r²SCAN predicts that rhombohedral Al2B [R-3m] has a formation energy of 0.03 eV/atom.